DFT results

When CdPtIr5La2 in Cm (at 5 gigapascals) is calculated with r2SCAN, the a-axis lattice constant is 9.699 Å, the lattice parameter b is 5.577 Å, the unit-cell parameter c is 6.290 Å, the density is 15.10 g/cm^3, the nearest-neighbor distance averaged over all atoms is 2.686 Å and the shortest La nearest-neighbour distance is 2.976 Å.

When GaInAsSb in P4/mmm (at 0.5 gigapascals) is calculated with r2SCAN, the a-axis lattice constant is 4.015 Å, the unit-cell parameter c is 5.821 Å, the density is 6.746 g/cm^3, the nearest-neighbor distance averaged over all atoms is 2.839 Å, the shortest In nearest-neighbour distance is 2.839 Å and the longest In–X distance (X = first-shell neighbor) is 2.910 Å.